Computed values

## OH-terminated amorphous SiO2 (4.1 OH nm⁻²), reaction O-H* + AlEt3 → O-AlEt2* + C2H6 (AlEt3 = triethylaluminium) at a full inhibitor layer of (dimethylamino)trimethylsilane (bound by SiMe3(NMe2) + H* → SiC3H9* + C2H7N; 2.8 per nm²), less one molecule per cell,, slab cell with a surface area of 1.45 nm²
HSE06-D3(BJ)//r²SCAN+rVV10 results
remark: not checked against measurements; one patch of a glass that a learned potential made; the slab has a lower form
apparent activation energy relative to the separated reactants: -0.38 eV
E_a from the adsorbed state: 0.69 eV
shift of the transition-state energy by the inhibitor, inhibited less uninhibited surface, each at its best site: 0.63 eV
ΔE_r for forming the adsorbed products from the non-interacting reactants: -2.83 eV
reaction energy from the separated reactants to the separated products: -2.49 eV

## bare W(110), reaction Ru(EtCp)2 → Ru(EtCp)* + EtCp* (Ru(EtCp)2 = bis(ethylcyclopentadienyl)ruthenium) at a full inhibitor layer of bis(dimethylamino)dimethylsilane (bound by SiMe2(NMe2)2 → SiC4H12N* + C2H6N*; 1.3 per nm²), 1.48 nm² cell
optB88-vdW//r²SCAN+rVV10 results
remark: not checked against measurements; from a constrained structure, not a true saddle; the inhibitors move aside, over an unknown barrier
apparent activation energy relative to the separated reactants: 1.86 eV
E_a from the adsorbed state: 2.76 eV
shift of the transition-state energy by the inhibitor, inhibited less uninhibited surface, each at its best site: 4.62 eV

## bare Ru(0001), reaction Ru(EtCp)2 → C14H17Ru* + H* (by C-H scission; Ru(EtCp)2 = bis(ethylcyclopentadienyl)ruthenium) at a full inhibitor layer of butanethiol (bound by BuSH → C4H9S* + ½ H2; 5.7 per nm²), 1.57 nm² cell
rev-vdW-DF2//r²SCAN+rVV10 results
remark: not checked against measurements; a structure isn't fully relaxed; from a constrained structure, not a true saddle
apparent activation energy relative to the separated reactants: 4.97 eV
E_a from the adsorbed state: 5.47 eV
shift of the transition-state energy by the inhibitor, inhibited less uninhibited surface, each at its best site: 6.81 eV

## amorphous Al2O3 with 7.2 OH per nm², reaction MoF6 → MoF5* + F* at a full inhibitor layer of bis(dimethylamino)dimethylsilane (bound by SiMe2(NMe2)2 + H* → SiC4H12N* + C2H7N; 1.8 per nm²), 1.11 nm² cell
rev-vdW-DF2//r²SCAN+rVV10 results
remark: not checked against measurements; from a constrained structure, not a true saddle; one patch of a glass that a learned potential made; other bonds change too; the slab has a lower form; the top may be a constrained point on the way into the layer
apparent activation energy relative to the separated reactants: -0.20 eV
shift of the transition-state energy by the inhibitor, inhibited less uninhibited surface, each at its best site: 1.24 eV

## clean (100) surface of TiN, reaction Ru(PhEt)(Et-chd) → Ru(PhEt)* + Et-chd* (Ru(PhEt)(Et-chd) = (1-ethyl-1,4-cyclohexadiene)(ethylbenzene)ruthenium) at a full inhibitor layer of acetic acid (bound by AcOH → C2H3O2* + ½ H2; 5.6 per nm²), slab cell with a surface area of 1.78 nm²
optB88-vdW//r²SCAN+rVV10 results
remark: not checked against measurements; a structure isn't fully relaxed; from a constrained structure, not a true saddle
apparent activation energy relative to the separated reactants: 4.05 eV
shift of the transition-state energy by the inhibitor, inhibited less uninhibited surface, each at its best site: 4.07 eV

## non-crystalline Si3N4 with 4.3 surface NH2 and 4.3 surface NH per square nanometer, reaction [C5H7O2]* + Hf(MeCp)2Me2 → Me* + [C5H7O2]Hf(MeCp)2Me (Hf(MeCp)2Me2 = dimethylbis(methylcyclopentadienyl)hafnium) at a full inhibitor layer of acetylacetone (enol) (bound by Hacac + NH2* → C5H7O2* + NH3; 3.4 per nm²), less one molecule per cell,, slab cell with a surface area of 1.16 nm²
rev-vdW-DF2//r²SCAN+rVV10 results
remark: not checked against measurements; from a constrained structure, not a true saddle; its edge-sharing tetrahedra may be unusually reactive; one patch of a glass that a learned potential made; the slab has a lower form
apparent activation energy relative to the separated reactants: 3.28 eV
E_a from the adsorbed state: 4.09 eV

## clean (110) facet of Mo, reaction Mo(CO)6 → Mo(CO)5* + CO*, slab cell with a surface area of 1.12 nm²
rev-vdW-DF2//r²SCAN+rVV10 results
remark: r2SCAN+rVV10 missed its lab check on barriers; a higher saddle may lie on the way
apparent activation energy relative to the separated reactants: -4.62 eV